DFT results

VWNi8 in Pmmn, superlattice with 2/2 periodicity | r2SCAN-L (remark: doubtful: it includes the strain energy of another functional's geometry) | E_f: -0.04 eV/atom
La2Pd2Ga4SiGe in Pmn2_1, superlattice with 2/2 periodicity | r2SCAN (remark: doubtful: the cells may differ in a second way, such as a distortion that only some of them made, so their differences needn't come from the stated change) | density ρ: 7.471 g cm⁻³ | average distance from each atom to its closest neighbor: 2.655 Å | unit-cell parameter a: 4.272 Å | unit-cell edge length b: 8.514 Å | c-axis lattice parameter: 10.63 Å | average distance from Si to its 5 nearest neighbors: 2.513 Å
Pt4CuAuIn2 in P4/mmm, superlattice with 1/1 periodicity | r2SCAN | density of states within about 0.4 eV of the Fermi energy: 0.260 states/eV per atom
La2CuAuIn2Ga4 in Pmm2, 1 + 1 superlattice | PBEsol | density of states within about 0.4 eV of the Fermi energy: 0.313 states/eV per atom
Sc3TiNiPt in P4/mmm, superlattice with 1/1 periodicity | PBEsol (remark: doubtful) | E_f: -0.53 eV/atom
WFe3 in Cmcm | TM | total magnetic moment per atom: 1.42 μB/atom
ZnCdTi2O6 in R3, superlattice with 2/2 periodicity | AM05 | computed VBM–CBM gap: 2.78 eV
ScCoBC in Pmm2, superlattice with 1/1 periodicity | MACE-MPA-0 (machine-learned potential) | Hill shear modulus: 70.53 GPa | modulus of elasticity (Hill average): 180.2 GPa | VRH Poisson's ratio: 0.277 | longitudinal wave velocity of the polycrystalline aggregate: 6.930 km/s | polycrystalline shear wave velocity: 3.847 km/s | Debye temperature from elastic wave velocities: 573.0 K
MoFe3Co in Cm | PBEsol | density of states within about 0.4 eV of the Fermi energy: 0.950 states/eV per atom | spin polarization ratio near the Fermi energy: -25.68 % | largest atomic spin magnetic moment: 2.268 μ_B
ZnSiAsP in I2_12_12_1, superlattice with 1/1 periodicity | PBEsol | computed VBM–CBM gap: 1.01 eV
AgScS2 in I-42d | SCAN (remark: doubtful: it includes the strain energy of another functional's geometry) | E_f: -1.32 eV/atom
Cu2Ni2InSb in P-4m2, superlattice with 2/2 periodicity | PBEsol | E_f: 0.03 eV/atom